Computed values

| Formula | System | Method | Remark | Solute segregation energy, referenced to a substitutional site in bulk Rh (negative values favour segregation) [eV] |
|---|---|---|---|---|
| Ru at the Rh(111)/TiN(111) coincidence interface with N-terminated TiN | substituting on the most compressed Rh site, one solute atom per 1.00 nm², matched at 16:13 surface cells, rotated by 13.9°, TiN strained by -0.4% and -0.4% | DFT-r2SCAN | not checked against measurements; an idealized interface, with no sites tried inside the TiN | 0.01 |
| Ti solute atom in the Σ9 (114)/[1-10] symmetric tilt GB of face-centred cubic Rh | substituting for Rh on the boundary plane, one solute atom per 1.23 nm² | DFT-r2SCAN | this method missed its lab check | -0.05 |
| Zr at the coincidence interface of Rh(111) with β-Si3N4(0001) | substituting for Rh 0.8 Å from the interface plane, one solute atom per 1.56 nm², matched at 25:3 surface cells, rotated by 30°, Si3N4 strained by 2% and 2% | DFT-r2SCAN | not checked against measurements; an idealized interface, with no sites tried inside the Si3N4 | -0.77 |